Crystal & System & Theory & Remark & Result \\
\hline
amorphous In-Zn oxide (In:Zn = 1:1) & In atom (bonded to 6 O at 2.14 to 2.37 Å), defect-free, quenched sample 6 & r2SCAN meta-GGA & such values missed their lab check, which had only other elements; a learned potential made the glass & C_Q (e²qQ/h) of ¹¹⁵In -110 MHz; asymmetry η$_{Q}$ of the quadrupole coupling tensor 0.36 \\
amorphous In-Ga-Zn oxide (In:Ga:Zn = 10:1:1) & In atom (bonded to 5 O at 2.02 to 2.17 Å), defect-free, quenched sample 5 & r2SCAN meta-GGA & such values missed their lab check, which had only other elements; a learned potential made the glass & C_Q (e²qQ/h) of ¹¹⁵In -250 MHz; asymmetry η$_{Q}$ of the quadrupole coupling tensor 0.65 \\
amorphous In-Zn oxide (In:Zn = 1:2) & In atom (bonded to 5 O; 3.69 Å from the defect) at an O vacancy (charge +2; the missing O was bonded to 3 Zn; nearest metals Zn at 2.1 Å, Zn at 2.2 Å, Zn at 2.8 Å, Zn at 2.8 Å and Zn at 3.2 Å) & r2SCAN meta-GGA & such values missed their lab check, which had only other elements; a learned potential made the glass & C_Q (e²qQ/h) of ¹¹⁵In 294 MHz; asymmetry η$_{Q}$ of the quadrupole coupling tensor 0.85 \\
amorphous InZnO_x (In/Zn = 2/1) & In atom (bonded to 5 O; 3.91 Å from the defect) at two interstitial H from a split H2 (charge 0; as one H on metal and a hydroxyl; the metals nearest to either H are Zn at 1.7 Å, In at 2.1 Å, In at 2.6 Å, In at 2.8 Å and In at 2.9 Å) & r2SCAN meta-GGA & such values missed their lab check, which had only other elements; a learned potential made the glass; the sign means little, as η is near 1 & C_Q (e²qQ/h) of ¹¹⁵In 172 MHz; asymmetry η$_{Q}$ of the quadrupole coupling tensor 1 \\
amorphous indium gallium zinc oxide with an atomic ratio of In:Ga:Zn = 2:3:1 & In atom (bonded to 6 O at 2.10 to 2.61 Å), defect-free, quenched sample 7 & HSE06 on r²SCAN geometries & such values missed their lab check, which had only other elements; a learned potential made the glass & C_Q (e²qQ/h) of ¹¹⁵In 164 MHz \\
amorphous InGaO_x (In/Ga = 1/5) & In atom (bonded to 6 O; 2.88 Å from the defect) at an O vacancy (charge +2; the missing O was bonded to 2 In and 2 Ga; nearest metals Ga at 1.7 Å, Ga at 2.2 Å, In at 2.5 Å, In at 2.9 Å and Ga at 3.1 Å) & LAK on r²SCAN geometries & such values missed their lab check, which had only other elements; a learned potential made the glass; includes a lasting rearrangement of the glass & C_Q (e²qQ/h) of ¹¹⁵In -130 MHz \\
amorphous In-Ga-Zn oxide (In:Ga:Zn = 5:1:3) & In atom (with a share of the trapped electrons; neighbours O at 2.14, 2.19, 2.24 and 2.25 Å; nearest metal In at 2.91 Å; 2.26 Å from the defect) at an O vacancy holding one H (charge -1; as H on metal; the missing O was bonded to 2 In and 2 Zn; nearest metals Zn at 1.7 Å, Zn at 2.0 Å, In at 2.3 Å, In at 2.4 Å and Ga at 3.5 Å) & r2SCAN meta-GGA & such values missed their lab check, which had only other elements; a learned potential made the glass; it may ionize in a larger cell; metals trap two of the electrons, and in HSE06 such forms are almost never as stable as charge +1 & C_Q (e²qQ/h) of ¹¹⁵In -202 MHz; asymmetry η$_{Q}$ of the quadrupole coupling tensor 0.86 \\
amorphous indium gallium zinc oxide with an atomic ratio of In:Ga:Zn = 3:1:1 & In atom (neighbours O at 2.14, 2.17, 2.23, 2.26 and 2.35 Å; H at 1.85 Å; nearest metal Zn at 3.11 Å; 1.85 Å from the defect) at interstitial H (charge -1; as H on metal; nearest metals In at 1.8 Å, In at 2.0 Å, Ga at 3.2 Å, Zn at 3.3 Å and Ga at 3.5 Å) & HSE06 on r²SCAN geometries & such values missed their lab check, which had only other elements; a learned potential made the glass; usually not the lowest form at this charge & C_Q (e²qQ/h) of ¹¹⁵In 134 MHz; asymmetry η$_{Q}$ of the quadrupole coupling tensor 0.86 \\
amorphous In-Ga-Zn oxide (In:Ga:Zn = 4:1:1) & In atom (bonded to 6 O; 3.54 Å from the defect) at interstitial H (charge -1; as H on metal; nearest metals Ga at 1.6 Å, In at 2.0 Å, In at 3.1 Å, In at 3.3 Å and In at 3.4 Å) & HSE06 on r²SCAN geometries & such values missed their lab check, which had only other elements; a learned potential made the glass; usually not the lowest form at this charge; includes a lasting rearrangement of the glass & C_Q (e²qQ/h) of ¹¹⁵In 115 MHz \\
amorphous indium gallium zinc oxide with an atomic ratio of In:Ga:Zn = 1:4:1 & In atom (bonded to 5 O; to 6 O without the defect; 2.54 Å from the defect) at an O vacancy holding one H (charge +1; as H on metal; the missing O was bonded to 1 In and 3 Ga; nearest metals Ga at 1.9 Å, Ga at 2.1 Å, Ga at 2.5 Å, In at 2.5 Å and Ga at 3.2 Å) & HSE06 on r²SCAN geometries & such values missed their lab check, which had only other elements; a learned potential made the glass & C_Q (e²qQ/h) of ¹¹⁵In 227 MHz \\
a-InGaZnO$_{4}$ (cooling rate 3 K/ps) & In atom (bonded to 5 O; 3.73 Å from the defect) at an O vacancy holding two H (charge 0; as two H on metals; the missing O was bonded to 2 In and 2 Zn; nearest metals In at 2.0 Å, Zn at 2.0 Å, Zn at 2.2 Å, In at 2.7 Å and Ga at 3.3 Å) & LAK on r²SCAN geometries & such values missed their lab check, which had only other elements; a learned potential made the glass & C_Q (e²qQ/h) of ¹¹⁵In -191 MHz \\
amorphous-phase In$_{2}$O$_{3}$ & In atom (bonded to 4 O; 3.90 Å from the defect) at an O vacancy (charge +2; the missing O was bonded to 4 In; nearest metals In at 2.2 Å, In at 2.6 Å, In at 2.7 Å, In at 2.8 Å and In at 3.6 Å) & LAK on r²SCAN geometries & such values missed their lab check, which had only other elements; a learned potential made the glass; includes a lasting rearrangement of the glass & C_Q (e²qQ/h) of ¹¹⁵In 276 MHz \\